- PtIrCaGe2 [I-4m2, tetragonal]: r²SCAN shortest Ir–Ge bond length 2.49 angstrom, shortest Pt–Ge bond length 2.49 angstrom, shortest Ca–Ge bond length 3.18 angstrom
- triiron nitride (Fe3N) [C2221, orthorhombic]: r²SCAN reflectivity (450 nm) 51 %, reflectivity (550 nm) 56 %, reflectivity (633 nm) 56 %, reflectivity (650 nm) 56 %